DFT results

Crystal, Symmetry, Theory, Result
Ca₂ScPd₉ intermetallic, "P4/mmm, no. 123", DFT-r2SCAN, Ca-site Vzz -0.03 ×10²¹ V/m²; Sc-site Vzz -0.17 ×10²¹ V/m²; asymmetry parameter η of the Sc EFG tensor 0.00; size of the Sc NMR quadrupolar coupling CQ 0.880 MHz; highest ν_NQR(Sc) 0.189 MHz
KRuTeO₆, "P312, no. 149", DFT-r2SCAN, electron DOS mass mde 6.8 m₀; Nc at room temperature 4.5e+20 cm⁻³; gap to the next-higher conduction band in the same spin channel 0.45 eV; mh* 11 m₀; mdh* 11 m₀; Nv at room temperature 8.8e+20 cm⁻³
Sr2MgPt3Sn4, P-4m2, DFT-r2SCAN, width of the hyperbolic region 0.00 eV; ⟨ε2^inter⟩ (800–2500 nm) 25
BaSr₄Al₉ intermetallic, "R3̄m, no. 166", DFT-r2SCAN, DOS at EF 0.42 per eV per atom
Sr₂Pd₃ intermetallic, "Cmce, no. 64", DFT-r2SCAN, average QTAIM atomic volume of Sr 19.5 Å³; average QTAIM atomic volume of Pd 26.0 Å³
LaCu6Ga6, Immm, DFT-r2SCAN, imaginary part of the interband dielectric function at 0.5 eV 66; imaginary part of the interband dielectric function at 0.75 eV 39; imaginary part of the interband dielectric function at 1 eV 32; imaginary part of the interband dielectric function at 1.25 eV 34; imaginary part of the interband dielectric function at 1.5 eV 30; imaginary part of the interband dielectric function at 2 eV 32
Mg₃Rh₂Ag₂ intermetallic, "Cmmm, no. 65", DFT-r2SCAN, volume per atom 16.5 Å3/atom
CaYIrPd intermetallic, "F4̄3m, no. 216", DFT-r2SCAN, Fermi-level DOS projected onto Ca 3d orbitals (per eV per Ca atom) 0.12; Fermi-level DOS projected onto Y 4d orbitals (per eV per Y atom) 0.21; Fermi-level DOS projected onto Ir 5d orbitals (per eV per Ir atom) 0.096; Fermi-level DOS projected onto Pd 4d orbitals (per eV per Pd atom) 0.079